Within HISS, Ni1 Pt2 Si4(11-20) surface (space group R-3m, #166) (7.5 Å thick film) is found to have an electron work function of 5.08 eV.
N4 Nb1 Ta2 Zr1 (space group P-6m2, #187) was studied in HISS, where its N(E) within ~0.4 eV of EF equals 0.191 states/eV per atom.
Within DFT-HSE06, Bi1 Cs1 H1 In1(11-20) surface (space group P3m1, #156) (7.1 Å thick film) is found to have an electron affinity of 2.36 eV.
Within vdW-DF-cx, La2SbO2 (space group I4/mmm) is found to have a N(E) within ~0.2 eV of EF of 0.175 states/eV per atom.